Calculated properties

rhombohedral Al2 Mg1 Te4 (R-3m) | rev-vdW-DF2 | directionally averaged hole effective mass (harmonic mean) 1.034 m_0 | shear modulus (VRH average) 14.87 GPa | Hill-averaged Young's modulus 37.78 GPa | c11 63.34 GPa | c12 25.01 GPa
La2PtAgZn4 (Amm2) | BLYP | volume 22 Å³ per atom
trigonal Cd1 Mg2 Te6 Zn3 (P3m1) | optB86b-vdW | directionally averaged hole effective mass (harmonic mean) 0.317 m_0
tetragonal Hf2 O7 Pb2 Sr1 (I4/mmm) | HSE06 | frequency of the lowest Γ-point optical mode (negative values denote imaginary frequencies) -103.7 1/cm
monoclinic Eu4 O4 S1 Se1 (C2/m) | SevenNet-l3i5 (machine-learned potential) | vt (polycrystal) 2.244 km/s | Debye temperature from elastic wave velocities 280.2 K
NaTlTeSe4 (Cm) | GGA-PBEsol | incompressibility 27 GPa
Cu2HgSnSe3Te (Cm), -1% biaxial strain in the (010) plane | GGA-PBEsol | near-Fermi-level density of states (DOS, window half-width ≈ 0.2 eV) 0.091 states/eV per atom | total energy per atom referenced to zero strain 1.492 meV/atom | avg. in-plane stress (+ = tension) -0.934 GPa
orthorhombic As2 Ga2 P2 Si1 Zn1 (Fmm2) | RPA@r²SCAN | alloy formation enthalpy from the I-42m parent compounds ZnGa2SiAs4 and ZnGa2SiP4 8.904 meV/atom
trigonal Ba1 O8 Sn1 V2 (P-3m1) | r²SCAN+rVV10 | computed minimum direct band gap 3.821 eV
TiIr2In (P4/mmm) | r²SCAN | near-Fermi-level density of states (DOS, window half-width ≈ 0.2 eV) 0.452 states/eV per atom | mean Fermi velocity ⟨vF⟩ 4.378 10⁵ m/s | intraband plasma frequency ωp (isotropic average) 4.185 eV | basal-plane Drude plasma energy ħω_p 1.887 eV | intraband plasma energy for polarisation parallel to the c axis 6.740 eV | direction-averaged ρλ 15.01 10⁻¹⁶ Ω m²
trigonal S1 Zr2 (P-3m1) | GFN1-xTB (tight binding) | near-Fermi-level density of states (DOS, window half-width ≈ 0.2 eV) 3.637 states/eV per atom | mean Fermi velocity ⟨vF⟩ 0.640 10⁵ m/s
TaPd2 (I4/mmm) | GGA-PBEsol | formation enthalpy -0.5 eV/atom
Lu3ScS4F4 (I4mm) | HSE06 | Γ-point frequency of the computational cell's topmost phonon branch 402.6 1/cm | alloy formation enthalpy from the P4/nmm parent compounds ScSF and LuSF 10.89 meV/atom
La3In2Ga (P-3m1), +1.5% uniaxial strain along [11-20] | HSE06 | near-Fermi-level density of states (DOS, window half-width ≈ 0.2 eV) 0.344 states/eV per atom | total energy per atom referenced to zero strain 1.446 meV/atom | tension-positive uniaxial stress 1.003 GPa
tetragonal Ag2 As1 Ni2 P1 (P4mm), on the lattice of Rh2Ni2AsP | PBEsol+DMFT | long-time d-shell moment in the paramagnet (maximum over sites) 0.064 Bohr magnetons | max. d-shell μ_inst 0.970 Bohr magnetons | effective mass enhancement 1.142
Au3TaSSe3 (R3m) | r²SCAN+D3(BJ)-ATM | frequency of the lowest Γ-point optical mode (negative values denote imaginary frequencies) 22.46 1/cm
Ti5Al (Cmmm) | GGA-PBEsol | volume 16 Å³ per atom
BaGa4Zn3 (P4/mmm) | PET-OMat-S (machine-learned potential) (remark: without LO-TO splitting) | maximum zone-center phonon frequency (no LO-TO splitting) 178 1/cm
GeIrF6 (R-3) | GGA-PBEsol | formation enthalpy -1.7 eV/atom
hcp Co (P63/mmc), +2% uniaxial strain along [1-100] | HSEsol (remark: doubtful: the cells may differ in a second way, such as a distortion that only some of them made, so their differences needn't come from the stated change) | net spin moment 2.0 Bohr magnetons per atom [measured: unstrained Co (hexagonal, P63/mmc): saturation moment per atom 1.71 μB (low temperature)]
orthorhombic Ni5 Ta1 (Cmmm) | EAM (force field) | incompressibility 204 GPa
trigonal Cl6 Mg1 Tl1 Y1 (P312) | HSE06 | incompressibility 17 GPa
tetragonal As2 Mg1 Na2 Zn1 (P-4m2) | GGA-PBEsol | formation enthalpy -0.5 eV/atom
PbHg4Se5 (Imm2) | evGW0@r²SCAN | computed minimum direct band gap 1.111 eV